DFT results

When a freestanding Hf₀.₅Zr₀.₅O₂ membrane with (001) faces and 6 cation layers, derived from the polar oIII polymorph (Pca2_1) (spontaneous polarization along c, Hf and Zr on alternating atomic planes, positive surface decorated with Cl⁻ and negative surface with H⁺, each at 1 per 26 Å²) is calculated with PBEsol on r2SCAN+rVV10 geometries (remark: not checked against measurements; sensitive to the arrangement of H), the vacuum level at the polarization's positive face minus that at its negative face is 0.41 eV.

We ran r2SCAN+rVV10 on a free-standing (111) film of 5 cation layers cut from polar orthorhombic (Pca21) ZrO2 (polar axis c, with 1 × (Cl⁻ added on the positive face and H⁺ added on the negative face) per 46 Å² cell) (remark: not checked against measurements; sensitive to the arrangement of H) and found that its vacuum level at the polarization's positive face minus that at its negative face is 1.27 eV and its change in ionisation energy from the bare film (from the bulk band edge, mean of both faces) is -0.33 eV.